Calculated properties

amorphous indium zinc oxide with an atomic In:Zn ratio of 1:5, Zn atom (bonded to 4 O; 3.35 Å from the defect) at interstitial H (charge -1; as H on metal; nearest metals Zn at 1.6 Å, Zn at 1.9 Å, Zn at 2.1 Å, Zn at 3.0 Å and Zn at 3.1 Å); DFT (r2SCAN) (remark: such values missed their lab check; a learned potential made the glass; usually not the lowest form at this charge); C_Q(⁶⁷Zn) -19.9 MHz; η$_{Q}$ 0.85
amorphous gallium zinc oxide with an atomic Ga:Zn ratio of 1:2, Zn atom (bonded to 4 O; 3.84 Å from the defect) at an O vacancy holding one H (charge -1; as H on metal; the missing O was bonded to 1 Ga and 2 Zn; nearest metals Zn at 1.3 Å, Zn at 2.0 Å, Ga at 2.7 Å, Ga at 3.2 Å and Ga at 3.4 Å); DFT (r2SCAN) (remark: such values missed their lab check; a learned potential made the glass; metals trap two of the electrons, and in HSE06 such forms are almost never as stable as charge +1); C_Q(⁶⁷Zn) 26.6 MHz; η$_{Q}$ 0.38
amorphous gallium zinc oxide with an atomic Ga:Zn ratio of 1:5, Zn atom (bonded to 4 O; to 5 O without the defect; 1.95 Å from the defect) at an O vacancy (charge 0; the missing O was bonded to 1 Ga and 3 Zn; nearest metals Ga at 1.4 Å, Zn at 1.7 Å, Zn at 2.0 Å, Zn at 2.3 Å and Zn at 3.4 Å); HSE06 on r2SCAN geometries (remark: such values missed their lab check; a learned potential made the glass); C_Q(⁶⁷Zn) -32.9 MHz